First-principles data

TaNi₄Ag [#216] was studied in r2SCAN meta-GGA, where its computed bandgap equals 0.00 eV.
Within r2SCAN+U shifted to the HSE06 gap, CsMnGa₂(PO₄)₃·2H₂O [#15] is found to have a photon energy at which the direct absorption coefficient reaches 1 μm⁻¹ of 6.35 eV, a computed onset energy in excess of the band gap Eg of 1.43 eV, a photon energy at which the direct absorption coefficient reaches 10 μm⁻¹ of 7.92 eV, a 589 nm absorption coefficient due to k-conserving transitions of 0.00 per μm and an ideal solar cell efficiency for a 0.5 μm thick absorber with direct absorption only of 0.0 %.
Within r2SCAN+rVV10, Cs2TlGeCl5 [Cmc21] is found to have a formation energy relative to the convex hull of 40 meV per atom, an atomisation energy per atom of 3.25 eV/atom, a calculated density of 4.08 g/cc and an energy of formation including the spin-orbit interaction of -1.619 eV/atom.
Within r2SCAN meta-GGA, CaYNi₈C₂ [#191] is found to have a plasma frequency ωp of 3.07 eV, an rms Fermi velocity ⟨v_F²⟩^(1/2) of 2.24 ×10⁵ m/s, an interconnect figure of merit ρλ of 13.3 ×10⁻¹⁶ Ω m², a minimum plasma energy ħω_p of 2.60 eV, a largest principal value of ωp of 3.85 eV and a ρλ product along the best axis of 8.80 ×10⁻¹⁶ Ω m².